First-principles data

interstitial hydrogen in amorphous Ga₂O₃ (mean over samples) was studied in HISS + transition-state theory with r²SCAN prefactors (remark: a learned potential made the glass; the activation energy is too high, to judge by measurements), where its log10 of the defect's diffusivity in cm²/s (charge +1, at 100 °C) equals -19.8, its log10 of the defect's diffusivity in cm²/s (charge +1, at 200 °C) equals -15.9, its log10 of the defect's diffusivity in cm²/s (charge +1, at 300 °C) equals -13.4 and its log10 of the defect's diffusivity in cm²/s (charge +1, at 400 °C) equals -11.6. Within HSE06, Sn on Hf's site next to interstitial O in monoclinic HfO2 (P21/c) (charge +1, spin 1/2, about C1 symmetry, nucleus: O with 3 Hf at 2.03 to 2.11 Å, 4.65 Å from the atom with the most spin) is found to have a principal ¹⁷O hyperfine value (smallest in size) of -0.35 MHz, a principal ¹⁷O hyperfine value (middle in size) of -0.60 MHz, a principal ¹⁷O hyperfine value (largest in size) of -7.93 MHz and a core-polarization part of the isotropic ¹⁷O hyperfine coupling of 2.06 MHz. Within rev-vdW-DF2//r²SCAN+rVV10, the etch step (*O)3SiF + H(g) → (*O)2SiHF + *O• (H• breaking the Si-O back bond, from the Si side) on amorphous SiO₂ with 4.1 F/nm² (at a site where one Si atom starts bonded to F at 1.56, O at 1.61, O at 1.62, O at 1.63 Å, 1.45 nm² cell) (remark: not checked against measurements; one patch of a glass that a learned potential made; one site of one small amorphous model; the surface is metastable, as it has a lower form) is found to have an adsorption energy before reaction (negative if bound) of -0.09 eV and a reaction energy (from the separated reactants to the product) of 0.81 eV. The vacancy–Hf complex (V(Al)–Hf(Al)) in θ-alumina (charge 0, spin 1, on the Al site with 4 O at a mean 1.77 Å and the Al site with 4 O at a mean 1.77 Å, about Cs symmetry, nucleus: Al with 4 O at 1.75 to 1.79 Å, 3.19 Å from the atom with the most spin, mean of 2 alike) was studied in r²SCAN on HSE06 geometries (remark: the ground state is unsure; the isotropic part lacks core polarization), where its isotropic ²⁷Al hyperfine coupling a equals -2.23 MHz and its axial ²⁷Al hyperfine coupling b (A∥ = a + 2b) equals 0.30 MHz. The Mg–C complex (Mg(Al)–C(N)) in wurtzite aluminum nitride (P6₃mc, hexagonal) (charge -1, spin 1/2, about C3v symmetry, nucleus: Al with 4 N at 1.90 to 1.93 Å, 2.82 Å from the atom with the most spin) was studied in HSE06 (remark: the isotropic part lacks core polarization), where its isotropic ²⁷Al hyperfine coupling a equals -3.31 MHz and its axial ²⁷Al hyperfine coupling b (A∥ = a + 2b) equals 0.50 MHz. Within r2SCAN, Na-doped polar orthorhombic ZrO₂ (Pca2₁) with Na on 6.25% of cation sites and charge-compensating vacancies on 4.69% of O sites (stress-free, one quasi-random Zr30Na2O61 cell, single domain, axis 1 the long one and 3 along the polarization as counted from fluorite) (remark: not checked against measurements) is found to have an elastic constant C11 of 315 GPa, an elastic constant C22 of 338 GPa, an elastic constant C33 of 348 GPa, an elastic constant C23 of 117 GPa, an elastic constant C13 of 98 GPa and an elastic constant C12 of 122 GPa. EtOH adsorbed on Ge(110), with one H on each top Ge atom (coverage 0.74 per nm², intact) was studied in r²SCAN+rVV10 (remark: not checked against measurements), where its adsorption energy (negative if bound) equals -0.26 eV. Within LDA, a 5-layer stack of InSe in AbbA BccB CaaC BccB CaaC stacking (sites lettered from the bottom, anions in capitals) (remark: not checked against measurements) is found to have a spacing between the facing atomic planes of layers 1 and 2 (from the bottom) of 2.869 Å, a spacing between the facing atomic planes of layers 2 and 3 (from the bottom) of 2.870 Å, a spacing between the facing atomic planes of layers 3 and 4 (from the bottom) of 2.872 Å and a spacing between the facing atomic planes of layers 4 and 5 (from the bottom) of 2.871 Å.